Simulation summary

Si44N62H26 supercell representing amorphous SiN:H with 20 at% H, reaction Si-H + CH3OH → Si-OCH3 + H2 of one molecule with one Si-H bond, at one 1.48 Å bond picked for a low transition state, with the attacked Si bonded to 1 H and 3 N, and the leaving H to 1 Si, at the transition state
functional: r2SCAN+rVV10
remark: the glass is a bond-switching model
Bader effective charge of the Si being attacked: 3.03 e
Bader effective charge of the departing H atom: -0.58 e
Bader charge of the oxygen from the molecule: -1.30 e
Bader effective charge of the H atom that undergoes transfer: 0.54 e

Si4O5N2 in non-crystalline form, reaction Si-O + HF → Si-F + H-O of one molecule with one Si-O bond, at one 1.61 Å bond picked as typical, with the attacked Si bonded to 2 O and 2 N, and the leaving O to 2 Si at an angle of 167° to the bond, at the transition state
functional: r2SCAN+rVV10
remark: a learned potential made the glass; other bonds change too; a higher saddle may lie on the way
Bader effective charge of the Si being attacked: 3.22 e
Bader effective charge of the departing O atom: -1.62 e
Bader charge of the fluorine from the molecule: -0.86 e
Bader effective charge of the H atom that undergoes transfer: 0.69 e

hydrogenated amorphous silicon carbonitride (SiCN:H) with 39% H (modelled as Si36N22C28H54), reaction Si-N + NH3 → Si-NH2 + H-N of one molecule with one Si-N bond, at one 1.77 Å bond picked as typical, with the attacked Si bonded to 1 N and 3 C, and the leaving N to 3 Si at angles of 113° and 119° to the bond, at the transition state
functional: r2SCAN+rVV10
remark: the glass is a bond-switching model
Bader effective charge of the Si being attacked: 2.75 e
Bader effective charge of the departing N atom: -2.20 e
Bader charge of the nitrogen from the molecule: -1.45 e
Bader effective charge of the H atom that undergoes transfer: 0.54 e

Al2SiO5 in non-crystalline form, reaction Si-O + H2O → Si-OH + H-O of one molecule with one Si-O bond, at one 1.61 Å bond picked for a low transition state, with the attacked Si bonded to 4 O, and the leaving O to 1 Si and 1 Al at an angle of 122° to the bond, in the product
functional: r2SCAN+rVV10
remark: a learned potential made the glass; other bonds change too; the attacked bond doesn't fully break
Bader effective charge of the Si being attacked: 3.25 e
Bader effective charge of the departing O atom: -1.49 e
Bader charge of the oxygen from the molecule: -1.49 e
Bader effective charge of the H atom that undergoes transfer: 0.66 e

Si28B24N54C8H10 model of amorphous SiBCN with 8 at.% hydrogen, reaction Si-N + H2O → Si-OH + H-N of one molecule with one Si-N bond, at one 1.71 Å bond picked as typical, with the attacked Si bonded to 3 N and 1 C, and the leaving N to 1 H and 2 Si at angles of 114° and 128° to the bond, with the molecule beside it, before it reacts
functional: r2SCAN+rVV10
remark: the glass is a bond-switching model
Bader effective charge of the Si being attacked: 3.03 e
Bader effective charge of the departing N atom: -2.00 e
Bader charge of the oxygen from the molecule: -1.25 e
Bader effective charge of the H atom that undergoes transfer: 0.61 e

fluorinated silicate glass (SiOF) containing 7 at.% F (Si36F8O68 cell), reaction Si-O + H2 → Si-H + H-O of one molecule with one Si-O bond, at one 1.62 Å bond picked as typical, with the attacked Si bonded to 4 O, and the leaving O to 2 Si at an angle of 150° to the bond, with the molecule beside it, before it reacts
functional: r2SCAN+rVV10
remark: the glass is a bond-switching model
Bader effective charge of the Si being attacked: 3.28 e
Bader effective charge of the departing O atom: -1.64 e
net Bader charge on the reacting molecule's attacking H: 0.03 e
Bader effective charge of the H atom that undergoes transfer: -0.03 e

Zn2SiO4 in non-crystalline form, reaction Si-O + HF → Si-F + H-O of one molecule with one Si-O bond, at one 1.63 Å bond picked as typical, with the attacked Si bonded to 4 O, and the leaving O to 1 Si and 2 Zn at angles of 122° and 129° to the bond, in the product
functional: r2SCAN+rVV10
remark: a learned potential made the glass; other bonds change too
Bader effective charge of the Si being attacked: 3.24 e
Bader effective charge of the departing O atom: -1.28 e
Bader charge of the fluorine from the molecule: -0.87 e
Bader effective charge of the H atom that undergoes transfer: 0.63 e

non-crystalline SiOₓ of composition x = 1.5 (Si44O66 cell), reaction Si-O + H2O → Si-OH + H-O of one molecule with one Si-O bond, at one 1.64 Å bond picked as typical, with the attacked Si bonded to 4 O, and the leaving O to 2 Si at an angle of 124° to the bond, at the transition state
functional: r2SCAN+rVV10
remark: the glass is a bond-switching model; the highest of 2 saddles; a higher saddle may lie on the way
Bader effective charge of the Si being attacked: 3.26 e
Bader effective charge of the departing O atom: -1.56 e
Bader charge of the oxygen from the molecule: -1.37 e
Bader effective charge of the H atom that undergoes transfer: 0.66 e

amorphous SiOₓ with x = 1.75 (modelled as Si40O70), reaction Si-O + H2O → Si-OH + H-O of one molecule with one Si-O bond, at one 1.62 Å bond picked as typical, with the attacked Si bonded to 4 O, and the leaving O to 2 Si at an angle of 127° to the bond, at the transition state
functional: r2SCAN+rVV10
remark: the glass is a bond-switching model
Bader effective charge of the Si being attacked: 3.26 e
Bader effective charge of the departing O atom: -1.54 e
Bader charge of the oxygen from the molecule: -1.41 e
Bader effective charge of the H atom that undergoes transfer: 0.65 e

non-crystalline SiC hydrogenated to 42 at.% H (cell formula Si40C44H60), reaction Si-H + H2 → Si-H + H2 of one molecule with one Si-H bond, at one 1.49 Å bond picked for a low transition state, with the attacked Si bonded to 1 H and 3 C, and the leaving H to 1 Si, with the molecule beside it, before it reacts
functional: r2SCAN+rVV10
remark: the glass is a bond-switching model
Bader effective charge of the Si being attacked: 2.71 e
Bader effective charge of the departing H atom: -0.67 e
net Bader charge on the reacting molecule's attacking H: 0.00 e
Bader effective charge of the H atom that undergoes transfer: -0.01 e

low-k organosilicate glass (SiCOH) with a 1:1 CH3:Si ratio (Si22C22O33H66 supercell), reaction Si-CH3 + HCl → Si-Cl + CH4 of one molecule with one Si-CH3 bond, at one 1.84 Å bond picked as typical, with the attacked Si bonded to 3 O and 1 C, and the leaving C to 3 H and 1 Si at angles of 111°, 111° and 111° to the bond, in the product
functional: r2SCAN+rVV10
remark: the glass is a bond-switching model
Bader effective charge of the Si being attacked: 3.19 e
Bader charge of the chlorine from the molecule: -0.77 e

silicon-rich amorphous SiN:H containing 13 at.% hydrogen (modeled as Si52N56H16), reaction Si-Si + H2O → Si-OH + H-Si of one molecule with one Si-Si bond, at one 2.5 Å bond picked as typical, with the attacked Si bonded to 3 N and 1 Si, and the leaving Si to 3 N and 1 Si at angles of 81°, 109° and 133° to the bond, before the molecule comes
functional: r2SCAN+rVV10
remark: the glass is a bond-switching model
Bader effective charge of the Si being attacked: 2.14 e
Bader effective charge of the departing Si atom: 2.38 e

organosilicate glass (SiCOH) with two methyl groups to three Si (modelled as Si27C18O45H54), reaction Si-CH3 + HF → Si-F + CH4 of one molecule with one Si-CH3 bond, at one 1.84 Å bond picked for a low product, with the attacked Si bonded to 3 O and 1 C, and the leaving C to 3 H and 1 Si at angles of 107°, 112° and 113° to the bond, in the product
functional: r2SCAN+rVV10
remark: the glass is a bond-switching model
Bader effective charge of the Si being attacked: 3.27 e
Bader charge of the fluorine from the molecule: -0.86 e

densified a-SiO2, reaction Si-O + HF → Si-F + H-O of one molecule with one Si-O bond, at one 1.65 Å bond picked for a low transition state, with the attacked Si bonded to 4 O, and the leaving O to 2 Si at an angle of 124° to the bond, before the molecule comes
functional: r2SCAN+rVV10
remark: the glass is a bond-switching model
Bader effective charge of the Si being attacked: 3.25 e
Bader effective charge of the departing O atom: -1.63 e

amorphous SiO2 containing one OH for every six silicon atoms (simulated as Si36O75H6), reaction Si-OH + H2O → Si-OH + H2O of one molecule with one Si-OH bond, at one 1.61 Å bond picked as typical, with the attacked Si bonded to 4 O, and the leaving O to 1 H and 1 Si at an angle of 127° to the bond, at the transition state
functional: r2SCAN+rVV10
remark: the glass is a bond-switching model
Bader effective charge of the Si being attacked: 3.27 e
Bader effective charge of the departing O atom: -1.41 e
Bader charge of the oxygen from the molecule: -1.38 e
Bader effective charge of the H atom that undergoes transfer: 0.66 e

amorphous silicon oxycarbide with 9% C and no H (modelled as Si42C10O64), reaction Si-C + H2 → Si-H + H-C of one molecule with one Si-C bond, at one 1.98 Å bond picked for a low transition state and for a low product, with the attacked Si bonded to 3 O and 1 C, and the leaving C to 4 Si at angles of 108°, 108° and 120° to the bond, with the molecule beside it, before it reacts
functional: r2SCAN+rVV10
remark: the glass is a bond-switching model
Bader effective charge of the Si being attacked: 3.09 e
Bader effective charge of the departing C atom: -2.77 e
net Bader charge on the reacting molecule's attacking H: 0.02 e
Bader effective charge of the H atom that undergoes transfer: -0.01 e

hydrogenated amorphous silicon (a-Si:H) containing 10% hydrogen (H12Si108 supercell), reaction Si-Si + H2 → Si-H + H-Si of one molecule with one Si-Si bond, at one 2.36 Å bond picked as typical, with the attacked Si bonded to 4 Si, and the leaving Si to 4 Si at angles of 88°, 102° and 111° to the bond, at the transition state
functional: r2SCAN+rVV10
remark: a learned potential made the glass; other bonds change too
Bader effective charge of the Si being attacked: 0.63 e
Bader effective charge of the departing Si atom: 0.13 e
net Bader charge on the reacting molecule's attacking H: -0.38 e
Bader effective charge of the H atom that undergoes transfer: -0.44 e

borosilicate glass with a 4:15 molar ratio of boron to silicon (model composition Si30B8O72), reaction Si-O + HF → Si-F + H-O of one molecule with one Si-O bond, at one 1.63 Å bond picked for a low product, with the attacked Si bonded to 4 O, and the leaving O to 1 B and 1 Si at an angle of 137° to the bond, at the transition state
functional: r2SCAN+rVV10
remark: the glass is a bond-switching model
Bader effective charge of the Si being attacked: 3.27 e
Bader effective charge of the departing O atom: -1.56 e
Bader charge of the fluorine from the molecule: -0.79 e
Bader effective charge of the H atom that undergoes transfer: 0.70 e

Y2Si2O7 in non-crystalline form, reaction Si-O + H2O → Si-OH + H-O of one molecule with one Si-O bond, at one 1.62 Å bond picked for a low transition state, with the attacked Si bonded to 4 O, and the leaving O to 1 Si and 2 Y at angles of 94° and 126° to the bond, with the molecule beside it, before it reacts
functional: r2SCAN+rVV10
remark: a learned potential made the glass; other bonds change too
Bader effective charge of the Si being attacked: 3.22 e
Bader effective charge of the departing O atom: -1.57 e
Bader charge of the oxygen from the molecule: -1.33 e
Bader effective charge of the H atom that undergoes transfer: 0.63 e

carbon-bridged OSG (SiCOH) with bridging CH2:O = 1:3 (model Si32C16O48H32), reaction Si-O + H2 → Si-H + H-O of one molecule with one Si-O bond, at one 1.63 Å bond picked for a low transition state, with the attacked Si bonded to 3 O and 1 C, and the leaving O to 2 Si at an angle of 127° to the bond, before the molecule comes
functional: r2SCAN+rVV10
remark: the glass is a bond-switching model
Bader effective charge of the Si being attacked: 3.15 e
Bader effective charge of the departing O atom: -1.63 e

Si2N2O in non-crystalline form, reaction Si-N + H2 → Si-H + H-N of one molecule with one Si-N bond, at one 1.75 Å bond picked as typical, with the attacked Si bonded to 1 O and 3 N, and the leaving N to 3 Si at angles of 119° and 132° to the bond, before the molecule comes
functional: r2SCAN+rVV10
remark: a learned potential made the glass
Bader effective charge of the Si being attacked: 3.13 e
Bader effective charge of the departing N atom: -2.33 e

organosilicate glass (SiCOH) with one methyl group to three Si (modelled as Si30C10O55H30), reaction Si-CH3 + H2 → Si-H + CH4 of one molecule with one Si-CH3 bond, at one 1.83 Å bond picked for a low transition state, with the attacked Si bonded to 3 O and 1 C, and the leaving C to 3 H and 1 Si at angles of 107°, 112° and 113° to the bond, in the product
functional: r2SCAN+rVV10
remark: the glass is a bond-switching model
Bader effective charge of the Si being attacked: 3.13 e
net Bader charge on the reacting molecule's attacking H: -0.66 e

Si40O40N18C10H14 model of amorphous SiOCN with 11 at.% hydrogen, reaction Si-N + HCl → Si-Cl + H-N of one molecule with one Si-N bond, at one 1.75 Å bond picked for a low product, with the attacked Si bonded to 2 O and 2 N, and the leaving N to 3 Si at angles of 125° and 126° to the bond, with the molecule beside it, before it reacts
functional: r2SCAN+rVV10
remark: the glass is a bond-switching model
Bader effective charge of the Si being attacked: 3.18 e
Bader effective charge of the departing N atom: -2.29 e
Bader charge of the chlorine from the molecule: -0.34 e
Bader effective charge of the H atom that undergoes transfer: 0.35 e

amorphous phosphosilicate with a 1:8 phosphorus-to-silicon atom ratio (represented by Si32P4O74), reaction Si-O + HF → Si-F + H-O of one molecule with one Si-O bond, at one 1.6 Å bond picked as typical, with the attacked Si bonded to 4 O, and the leaving O to 2 Si at an angle of 156° to the bond, before the molecule comes
functional: r2SCAN+rVV10
remark: the glass is a bond-switching model
Bader effective charge of the Si being attacked: 3.28 e
Bader effective charge of the departing O atom: -1.64 e